Simulation summary

When the reaction MoOCl3* + H2 → MoHCl3(OH)* on amorphous SiO2 with 4.1 OH per nm², carrying the product of O-H* + MoOCl4 → O-MoOCl3* + HCl (1.45 nm² cell) is calculated with r2SCAN+rVV10 (remark: one patch of a glass that a learned potential made; the slab has a lower form), the interatomic distance across the newly formed H–O bond in the relaxed product is 0.96 Å and the interatomic distance across the newly formed Mo–H bond in the relaxed product is 1.63 Å.